First-principles data

r2SCAN gives Pt3CuNiAl3 in I4mm (-2% biaxial strain in the (100) plane) a lattice constant c of 14.22 Å, a density of 11.92 g/cm³, a mean distance to the nearest neighbour of 2.501 Å, a shortest distance from Ni to its first shell of neighbours of 2.492 Å, a longest distance from Ni to its first shell of neighbours of 2.882 Å and a strain normal to the (100) plane of 2.229 %.

HSE06 predicts that AsGa3In3NP4 in P1 (ε_biax = +1.5% in the (010) plane, all other strains zero) has a computed band gap of 0.86 eV.

PBEsol gives BMn6Zr2 in Fm-3m (parallel spin alignment) a lattice constant a of 7.713 Å, a density of 7.569 g/cm³ and a mean distance to the nearest neighbour of 2.184 Å.

HSE06 gives Cu4W in I4/m a computed band gap of 0.00 eV.

HSE06 gives FO3ScSr2 in P4/nmm a lattice constant a of 4.055 Å, a lattice constant c of 12.90 Å, a density of 4.496 g/cm³ and a mean distance to the nearest neighbour of 2.203 Å.

r2SCAN gives Hg2S4TeZn3 in Imm2 ((001) in-plane biaxial strain of -0.8%) a longest distance from Te to its first shell of neighbours of 2.782 Å and a strain normal to the (001) plane of 1.056 %.

B1WC predicts that AgLiO4S in I-4 has a computed band gap of 4.48 eV.

PET-MAD-S 1.6 (machine-learned potential) gives GeNb4Si3W2 in Immm a shear modulus (Hill average) of 109.2 GPa, a Young's modulus (Hill average) of 275.9 GPa, a highest zone-centre vibration of the computed cell of 447.6 cm⁻¹, an energy relative to the Amm2 order of -0.906 meV/atom, a Poisson's ratio (Hill average) of 0.264 and a longitudinal speed of sound in a polycrystal of 5.936 km/s.

HSE06+D3(BJ) predicts that C18H14O2Se2 in P-1 (-0.75% biaxial strain in the (010) plane) (remark: doubtful) has a hole mass (harmonic mean over directions) of 1.310 m_e.

PET-OMAD-S (machine-learned potential) predicts that ordered Zr0.75Ti0.25As in P3m1 has a lowest optical phonon at the zone centre (negative if imaginary) of 96.92 cm⁻¹.

PBEsol gives ZrV2S4 in Cm a density of states within about 0.2 eV of the Fermi level of 0.456 states/eV per atom, a spin polarisation near the Fermi level of 11.49 % and a largest spin moment on one atom of 1.594 μB.

SCAN predicts that KMnSb in P4/nmm has an electron effective mass of 0.26 m_e.